DFT results

At the the study of adsorption in HSE06+D4 (starting from r²SCAN's structures) level, the (0001) surface of Pd6Cu7 (P63/mmc) shows an adsorption energy of CO by HSE06+D4 of -1.69 eV.

At the DFT-r2SCAN level, RhCrTi2 (P4/mmm, tetragonal) (no spin) shows a volume of 14.1 Å³ per atom.

According to DFT-r2SCAN, W2LiO6 (Immm, orthorhombic) has a formation energy of -2.33 eV per atom.

According to r²SCAN+rVV10, AlInRaSe4 (P4/nbm, tetragonal) has a hole mass in the lightest direction of 0.99 mₑ, a hole mass in the heaviest direction of 1.27 mₑ, a distance from the holes' edge to the other spin's of 0.00 eV and a holes' distance to the next band at their edge of 0.00 eV.